BP (F-43m) with Ge on 3.12% of the P sites (1.3×10²¹ cm⁻³), periodic array of neutral dopants, at the undoped r2SCAN lattice, no spin-orbit coupling / LAK on r²SCAN geometries (remark: not checked against measurements) / band velocity relative to the undoped band's (corrected for the array's band folding, at the Fermi surface): 0.96 / spectral weight kept by the unfolded band (at the Fermi surface): 83 % / share of the band on Ge (at the Fermi surface): 7.9 % / share of the band on the replaced atom before doping (at the Fermi surface): 1.8 %
TiO2(101) (anatase, clean surface), S atom (bonded to H and C, and to Ti of the surface) of intact adsorbed EtSH, adsorption density 0.86 nm⁻² / r²SCAN ΔSCF on r²SCAN+rVV10 geometries (remark: its lab check passed, but had no case like this) / core-level S 2p3/2 binding energy (from the vacuum level of the adsorbate-free surface, calibrated to one measured line): 168.97 eV
hydroxylated monoclinic HfO2(-111), with 2.3 terminal OH and 2.3 bridging OH per nm², O atom (in C7H12NOZr; bonded to H and Zr, and to Hf of the surface) of the adsorbed product of the step O-Zr(C5H5)(NMe2)2* + H2O → O-Zr(C5H5)(NMe2)(OH)* + HNMe2 (earlier: ZrCp(NMe2)3 binds at O-H and loses NMe2 as HNMe2), coverage 0.76 per nm² / HSE06 ΔSCF on r²SCAN+rVV10 geometries (remark: not checked against measurements; the product may have lower forms) / core-level O 1s binding-energy shift (relative to O bonded to 2 H in gaseous H2O): -2.71 eV
3C-SiC, phosphorus-vacancy pair (P(Si)–V(C)), 3C polytype, charge 0, spin 1/2, about Cs symmetry, nucleus: P with 3 C at 1.86 Å, part of the defect, 3.19 Å from the atom with the most spin / PBEsol on HSE06 geometries (remark: another electronic state than HSE06's; the isotropic part lacks core polarization; in a test radical the isotropic part was over 25% off the all-electron value) / isotropic ³¹P hyperfine coupling a: 31.2 MHz / axial ³¹P hyperfine coupling b (A∥ = a + 2b): -1.83 MHz
yttrium- and cerium-doped Pca2_1 HfO2 with the two dopants on 6.25% and 3.12% of the cation sites respectively and 1.56% of the O sites vacant for charge compensation, cell and ions relaxed to zero stress, single Hf29Y2CeO63 SQS cell, single-domain state, 1 along the long axis, 3 along P measured from the fluorite phase / LDA (remark: not checked against measurements) / piezoelectric constant e33: -1.38 C/m² / piezoelectric constant e31: -0.92 C/m² / piezoelectric constant e32: -1.34 C/m² / piezoelectric constant e15: -0.06 C/m² / piezoelectric constant e24: 0.70 C/m²
zinc segregated at the Cu(111)∥Al-terminated wz-AlN(0001) coincidence interface, one solute atom per 0.72 nm², with AlN strained -2.2% and -2.2% to fit a 13:9 surface-cell match at 13.9° rotation / r²SCAN (remark: this method missed its lab check; an idealized interface, with no sites tried inside the AlN; the conductor would break within itself first) / Rice-Wang change in the work of separation per solute atom (negative if embrittling) (solute on the Cu fracture surface): -0.23 eV / change in the work of separation per area (solute on the Cu fracture surface): -0.05 J/m²
amorphous In-Zn oxide (In:Zn = 5:1), O atom (bonded to 3 In at 2.04 to 2.14 Å), defect-free, quenched sample 5 / r²SCAN (remark: such values missed their lab check; a learned potential made the glass) / quadrupole coupling C_Q of ¹⁷O: 4.46 MHz / field-gradient asymmetry η: 0.23
m-ZrO2 (space group P21/c) with substitutional La at 6.25% of cation sites and Cl at 3.12% of anion sites, cell and ions relaxed to zero stress, single Zr30La2O62Cl2 SQS cell / r²SCAN (remark: not checked against measurements) / energy relative to the polar Pca21 phase: -44.0 meV per formula unit